When a (11-20) slab of alpha-lithium metagallate (4.4 Å thick film) is calculated with GGA-PBE (remark: doubtful: it includes the strain energy of another functional's geometry), the surface energy σ is 1.55 J/m².
When Ag substituting for Zn in ZnPb in Pm-3m (1 in 16) is calculated with GGA-PBE, the mean density of states in a window of roughly ±0.4 eV centred on EF is 0.452 states/eV per atom.
We ran DFT-LDA on CsO2 in I4/mmm (under -2% of biaxial strain in the (001) plane) and found that its mean density of states in a window of roughly ±0.4 eV centred on EF is 1.399 states/eV per atom.
We ran WC on chalcopyrite silver aluminium diselenide (remark: doubtful: it includes the strain energy of another functional's geometry) and found that its formation enthalpy is -0.58 eV per atom.